According to GAM, a neutral vacancy on the tin sublattice (V<sub>Sn</sub>) (site 2 of 3) in CdSn<sub>5</sub>Te<sub>6</sub> (C2/m) (simulation box of 36 atoms) has a calculated HOMO-LUMO gap of 0.000 eV.
According to PET-OMAD-S+D3(BJ) (machine-learned potential), hafnium(IV) oxide(100) (Pmn2<sub>1</sub>) (8.5 Å thin film) has a surface energy γ of 2.35 J m⁻².
At the LDA level, a neutral Mg-on-Pt antisite (site 1 of 4) in Mg2ZrPt9 (P4/mmm) (24-atom cell, from the pure elements) (remark: doubtful: it includes the strain energy of another functional's geometry) shows an energy of formation of 0.38 eV.
At the PET-OMAD-S (machine-learned potential) level, MgZn<sub>3</sub>SSe<sub>3</sub> (Cm) shows a mean atomic volume of 22.5 Å^3/atom.
At the PBEsol level, a (010) film of ordered Sr<sub>0.5</sub>Ca<sub>0.5</sub>Ga (ca. 8 Å thick, in the ordered crystal's own setting, outermost Ca sites occupied by Cd) shows a nearest-neighbor distance averaged over all atoms of 2.833 Å, a distance between the outermost atomic planes of 5.433 Å and a substituent–host nearest-neighbor distance in the film of 2.930 Å.
According to PET-OMat-S (machine-learned potential), a neutral vacancy on the gallium sublattice (V<sub>Ga</sub>) in Mg<sub>2</sub>GaBiO<sub>6</sub> (R3) (40-atom host supercell, chemical potentials taken from the elemental phases) has an energy of formation of 9.07 eV.
At the HSE06 level, a substitutional nickel impurity at the manganese site (Ni<sub>Mn</sub>) (site 2 of 3) in Mn<sub>4</sub>CrO<sub>8</sub> (C2/m) (1 of 8 replaced) (remark: not the ground state; doubtful: it includes the strain energy of another functional's geometry) shows a ΔE<sub>sub</sub> of 1.19 eV.
At the r²SCAN level, a substitutional niobium impurity at the tungsten site (Nb<sub>W</sub>) (site 3 of 3) in W<sub>3</sub>MoS<sub>2</sub>Te<sub>6</sub> (Pmm2) (1 of 6 replaced) (remark: doubtful: it includes the strain energy of another functional's geometry) shows a ΔE<sub>sub</sub> of -1.13 eV.
According to PBEsol, Si substituting for Ga in Y2PdGa (P4/mmm) (1 in 8) has a ΔE<sub>sub</sub> of -0.02 eV.
At the r²SCAN level, a substitutional silver impurity at the tin site (Ag<sub>Sn</sub>) in kesterite copper zinc tin selenide (1 of 4 replaced) shows a calculated HOMO-LUMO gap of 0.000 eV.
According to HISS, FeIr<sub>2</sub>Ni<sub>8</sub>(001) (C2/m) (10.9 Å thin film) (remark: doubtful: the run may have ended in a false, metastable or unconverged electronic or spin state) has a magnetic moment per atom of 1.18 Bohr magnetons per atom.
According to rMS-RPBEl, Pt<sub>3</sub>Ag<sub>5</sub> (P4/mmm) (remark: doubtful: it includes the strain energy of another functional's geometry) has a formation enthalpy of 0.02 eV/atom.